Within rev-vdW-DF2, cyclo[C(C(CH2)2)CH(O)CHC(C)CHCH] adsorbed on Ru(0001) (remark: this method missed its lab check) is found to have an E_f [CH₄(g)/H₂O(g)/H₂(g) reference] of 8.44 eV.

Cp adsorbed on Mo(321) was studied in r²SCAN+rVV10//rev-vdW-DF2 (remark: the same calculation in rev-vdW-DF2 missed its lab check), where its E_form using CH₄ gas and H₂ gas as references equals 3.54 eV.

one added water molecule (whole or as two hydroxyls) in amorphous In-Ga oxide (In:Ga = 1:1) (at a site beside a void where it rests at charge 0 as two hydroxyls, with O bonded to Ga at 1.87 Å, In at 2.08 Å, and O bonded to Ga at 2.03 Å, In at 2.17 Å, Fermi level at the conduction band minimum, against water vapour) was studied in DD-PBE0 (remark: a learned potential made the glass; not checked against measurements, and a related check on crystals missed; without dispersion; one site in one model), where its E_f (q = 0) equals -0.61 eV.

Within DD-PBE0, the O-site N dopant in amorphous InGaZnO (In/Ga/Zn = 4/1/1) (mean over sites, Fermi level at the conduction band minimum, against ½N2 and ½O2) (remark: a learned potential made the glass; not checked against measurements, and a related check on crystals missed; a single hole may be bound too weakly) is found to have an E_f (q = 0) of 4.78 eV.

Within RPBE//rev-vdW-DF2, atomic O adsorbed on Ru/Si-terminated CsCl-type RuSi(110) precovered with 13.4 O per nm² (0.97 nm² cell) (remark: the same calculation in rev-vdW-DF2 missed its lab check on clean surfaces; the surface itself rearranges; the layer rearranges into a lower form than its reference; may include a further rebuilding of the surface) is found to have an E_form using H₂O gas and H₂ gas as references of 0.24 eV and a weakening of adsorption relative to the clean surface (positive if weaker) of -0.03 eV.

SiIOCH₃ adspecies on the Si termination of NbSi₂(101̄2) was studied in rev-vdW-DF2 (remark: this method missed its lab check; the surface itself rearranges; some starts fell apart, so it may be short-lived), where its ΔE_form against gas-phase CH₄, H₂O, SiH₄, HI and H₂ equals -1.35 eV.

oxygen vacancy near the interface of silicon (001) with Si₄O₅N₂ (2.8 Å into the amorphous Si4O5N2 from interface 1, at a site bonded to 2 Si, Fermi level at the VBM of Si, against O2 molecules) was studied in HSE06 (remark: one site in one model; includes a wider rearrangement of the stack; not converged with the cell's size; not checked against measurements), where its E_f (q = 0) equals 5.75 eV.

Within r²SCAN+rVV10//rev-vdW-DF2, adsorbed Rh(CO) on Rh(111) with preadsorbed O at 7.9 atoms/nm² (1.01 nm² cell) (remark: the same calculation in rev-vdW-DF2 missed its lab check on clean surfaces; the layer rearranges into a higher form than its reference, and a lower one may exist; the search may have missed a lower arrangement of the layer; the slab's lower magnetic state isn't used) is found to have a formation energy relative to Rh(s), CH₄(g), H₂O(g) and H₂(g) of 3.36 eV and a weakening of adsorption relative to the clean surface (positive if weaker) of 1.14 eV.

Within RPBE//rev-vdW-DF2, NH₂NH* on Ni(111) (remark: the same calculation in rev-vdW-DF2 missed its lab check) is found to have an E_form using NH₃ gas and H₂ gas as references of 1.64 eV.

Within rev-vdW-DF2, SiHF₂ adspecies on the Si termination of Mo₃Si(110) (remark: this method missed its lab check) is found to have an E_f [HF(g)/SiH₄(g)/H₂(g) reference] of -3.48 eV.

Within RPBE//rev-vdW-DF2, surface-bound CH₃CO on IrSi (011) in the b < a < c axis setting, Si-terminated (remark: the same calculation in rev-vdW-DF2 missed its lab check) is found to have an E_f [CH₄(g)/H₂O(g)/H₂(g) reference] of 2.05 eV.

N atom adsorbed on the Al/Ni-terminated (110) surface of NiAl was studied in r²SCAN+rVV10//rev-vdW-DF2 (remark: the same calculation in rev-vdW-DF2 missed its lab check), where its E_form using NH₃ gas and H₂ gas as references equals 0.43 eV.